| Crystal | Symmetry | System | Functional | Remark | Result |
|---|---|---|---|---|---|
| Ga9Zn2Ca3 | C2/m, monoclinic | In_Ga (12-fold site), 1/18 substitution | r²SCAN | - | density of states within about 0.4 eV of the Fermi level 0.310 states/eV per atom |
| ordered ZnS0.25Se0.5Te0.25 | R3m, rhombohedral | (11-20) facet, slab thickness = 10.0 Å | vdW-DF3-opt2 | doubtful: it includes the strain energy of another functional's geometry | surface energy 0.41 J/m² |
| CdAg2SiSe4 | I-42m, tetragonal | Zn_Cd, 1/4 substitution | BEEF-vdW | - | substitution energy 0.08 eV |
| RhIrW2 | I4/mmm, tetragonal | (100) facet, slab thickness = 9.7 Å | HSE06 | - | work function 4.62 eV |
| Mo2MgCaO8 | P422, tetragonal | - | PBEsol | - | mean electronic relative permittivity 4.594; long-wavelength refractive index (mean over directions) 2.143; birefringence (extraordinary less ordinary index) -0.085 |
| Ag4Y3Mg | P4/mmm, tetragonal | Sc_Y (site 3 of 3), 1/12 substitution | r²SCAN+SOC | - | density of states within about 0.4 eV of the Fermi level 0.674 states/eV per atom |
| Ta5Mo4Pt | P4/mmm | (110) surface, 6.8 Å film | vdW-DF3-opt2 | doubtful: it includes the strain energy of another functional's geometry | surface energy 2.88 J/m² |
| NiCoMo2 | I4/mmm, tetragonal | (100) facet, slab thickness = 7.4 Å | SevenNet-0 (machine-learned potential) | - | surface energy 2.42 J/m² |
| ordered Cd0.75Zn0.25S0.75Te0.25 | P3m1, trigonal | (11-20) facet, slab thickness = 10.3 Å | HSE06 | - | ionization potential 5.82 eV |
| Ni3Rh3IrMo | P-4m2, tetragonal | - | r²SCAN | - | volume 12.8 Å³ per atom |
| Mg4Sr | I4/m, tetragonal | - | r²SCAN | - | lowest optical phonon at the zone centre (negative if imaginary) 45.14 cm⁻¹ |
| ZnAu2Ca2 | P4/mbm, tetragonal | - | MS0 | doubtful: it includes the strain energy of another functional's geometry | energy of formation -0.63 eV per atom |
| ordered RhNiAs0.5P0.5 | P4mm, tetragonal | Rh_As⁰, calculated in a cell of 24 atoms | PBEsol | doubtful: the average over energy may be far from the value at the Fermi level itself, and can even change the other way | density of states within about 0.4 eV of the Fermi level 0.709 states/eV per atom |
| SrPt6Ga4 | P-6m2 | neutral C interstitial, 33-atom cell | optPBE-vdW | - | density of states within about 0.4 eV of the Fermi level 0.375 states/eV per atom |
| Hf3Ta2S5Se5 | P3m1 | As substituting for S (site 1 of 5), 1 in 15 | HSE06+D3(BJ) | - | substitution energy 1.54 eV |
| ordered AgCNTe0.5S0.5 | Pmn2_1, orthorhombic | - | TASK | - | calculated band gap 2.85 eV |
| Ag3Cu3Al | R3m | - | LDA | - | density of states within about 0.4 eV of the Fermi level 0.279 states/eV per atom |
| RhMnTiHf | P4mm, tetragonal | (110) facet, slab thickness = 8.7 Å | PBEsol | doubtful | spin polarisation near the Fermi level -51.73 % |
| YBa2S3 | P-3m1, trigonal | (11-20) facet, slab thickness = 12.5 Å | r²SCAN | - | surface energy 0.79 J/m² |
| ordered W0.75Mo0.25GeSi | P4mm, tetragonal | Vac_Ge⁰ (next to 1 Mo, 5 Si and 4 W), calculated in a cell of 48 atoms | r²SCAN | - | density of states within about 0.4 eV of the Fermi level 0.253 states/eV per atom |
| WNbS4 | R3m, rhombohedral | As_S (site 3 of 8), 1/24 substitution | rev-vdW-DF2 | doubtful: it includes the strain energy of another functional's geometry | substitution energy 2.37 eV |
| TiRh2Al | I4/mmm | neutral Ti vacancy, 32-atom cell, from the pure elements | PET-OMAD-S (machine-learned potential) | - | defect formation energy 2.38 eV |
| RuIr2NiAl4 | P4mm | (110) surface, 8.4 Å film | PBEsol | - | surface energy 2.25 J/m² |
| ZrPdIn2 | P4/mmm | (110) surface, 4.5 Å film | MVS | - | density of states within about 0.2 eV of the Fermi level 0.904 states/eV per atom |